Calculated properties

## otherwise uncovered (110) surface of AlSb, reaction C(CH3)3* → H* + CH2C(CH3)2(g) (β-hydride elimination; the group's β H atom goes to a surface Sb atom that is bonded to its site) at two bonded surface atoms (Al-C(CH3)3 and bare Sb), periodic surface cell, 1.61 nm²
r2SCAN+rVV10 results
length of the new H-Sb bond in the product: 1.70 Å